Formula & Symmetry & System & Method & Remark & Result \\
\hline
3C-SiC & F-43m & Si on C's site, 3C polytype, charge +1, spin 1/2, about Cs symmetry, nucleus: C with 4 Si at 1.88 to 1.90 Å, 3.1 Å from the atom with the most spin, mean of 2 alike & r²SCAN on HSE06 geometries & in a test radical the isotropic part was over 25% off the all-electron value & isotropic ¹³C hyperfine coupling constant 10.3 MHz; dipolar part of the ¹³C hyperfine interaction, (A∥ − A$_{iso}$)/2 5.43 MHz \\
cubic diamond (carbon) & - & $\mathrm{Li_{C}}$ defect, charge +1, spin 1, about C3v symmetry, nucleus: C with 4 C at 1.47 to 1.55 Å, 1.47 Å from the atom with the most spin, mean of 6 alike & DD-PBE0 on HSE06 geometries & may be spin-contaminated & isotropic ¹³C hyperfine coupling constant -8.03 MHz; dipolar part of the ¹³C hyperfine interaction, (A∥ − A$_{iso}$)/2 1.27 MHz; integrated spin magnetization in the atom's Voronoi volume 0.008 electrons \\